| crystal | space group | system | functional | result |
|---|---|---|---|---|
| WTa4Se10 | - | freestanding sheet | WC | N(E) within ~0.4 eV of EF 0.469 states/eV per atom |
| monoclinic ordered Ga0.75Al0.25P0.5Sb0.5 | C2 | - | DFT-LDA | calculated largest energy gap near the Fermi level 0.863 eV; calculated HOMO-LUMO energy gap ΔEHL 0.863 eV |
| monoclinic HgCu2GeS3Se | Cm | - | B1WC | calculated largest energy gap near the Fermi level 0.965 eV; calculated HOMO-LUMO energy gap ΔEHL 0.965 eV |
| B2 AlY | - | - | r2SCAN-L | heat of formation -0.45 eV atom⁻¹ |